With rev-vdW-DF2//r2SCAN+rVV10, we obtain for the reaction N(surface) + 3 HCl(g) → 3 Cl(surface) + NH3(g) on TiN(100), initially unterminated, after 5.6 N/nm² were exchanged for 3 Cl each (0.71 nm² cell) (remark: not checked against measurements; a rebuilt layer, which a real surface needn't reach) a mean energy of reaction for building up this coverage from zero of -1.85 eV and an average ΔE of reaction over the coverage range from 2.8 per nm² to the present coverage of -0.88 eV.

Calculations on an isolated pair of neutral P and Zr atoms (lowest electronic state found, relative to the separate atoms) with scalar-relativistic LDA (remark: not checked against measurements) yield an E_int at R = 1.8 Å of -2.695 eV and an E_int at R = 2 Å of -5.063 eV.

With ωB97M-V//r2SCAN+rVV10, we obtain for the reaction [CH3S]* + Hf(NMe2)4 → NMe2* + [CH3S]Hf(NMe2)3 (Hf(NMe2)4 = tetrakis(dimethylamido)hafnium) at a full inhibitor layer of methanethiol (bound by MeSH + OH* → CH3S* + H2O; 3.3 per nm²), less one molecule per cell, on a-HfO₂ (6.7 OH/nm²) (1.19 nm² cell) (remark: not checked against measurements; in the adsorbed product the ligand only bridges to the surface; one patch of a glass that a learned potential made) a reaction energy from the separated reactants to the adsorbed products of -1.23 eV.

With DFT-HSE06, we obtain for Ti on Ge's site in rutile GeO2 [P42/mnm] (remark: this method missed its lab check) a maximum stable charge state, q_max of 0.00 e and a lowest stable charge state of -1 e.

With HSE06 on r2SCAN geometries, we obtain for an In atom (bonded to 4 O; to 5 O without the defect; 2.54 Å from the defect) at interstitial H (charge -1; as a hydroxyl; nearest metals Zn at 2.4 Å, Ga at 2.5 Å, In at 2.5 Å, In at 2.8 Å and Ga at 3.2 Å) in underdense amorphous InGaZnO₄ of density 5.53 g/cm³ (remark: such values missed their lab check, which had only other elements; a learned potential made the glass; metals trap two of the electrons, and in HSE06 such forms are almost never as stable as charge +1; includes a lasting rearrangement of the glass; the sign means little, as η is near 1) a QCC C_Q for In-115 of 270 MHz.

With LAK ΔSCF on r2SCAN geometries, we obtain for an O atom (bonded to 2 Ti at 1.90 to 2.03 Å and 1 Zr at 2.11 Å; 1.8 Å into the amorphous ZrO2 from the electrode's outer plane) in a stack of amorphous ZrO₂ capacitor with TiN(001) electrodes and 5.2 excess O atoms per nm² (remark: atoms' shifts narrowly missed their lab check; one small model of the interface; the oxide's binding energies are probably too high) an O 1s BE (vs. EF, calibrated to one measured line) of 529.50 eV.

With scalar-relativistic r2SCAN, we obtain for an isolated pair of neutral Ru and Tl atoms (lowest electronic state found, spin-unrestricted) (remark: spin-contaminated, so the true ground state's may differ) a N↑ − N↓ at 1.2 Å separation of 1.

Calculations on Si-for-Ta substitution in amorphous Ta₄N₅ (mean over sites) with PBEsol on r2SCAN geometries (remark: not checked against measurements; a learned potential made the glass) yield a substitution energy with bulk Si and bulk Ta as reference states of 1.24 eV.